Calculations on Tl2NaInF6 (thallium sodium indium fluoride) in I4/m with LDA yield an average volume per atom of 15.1 Å³/atom.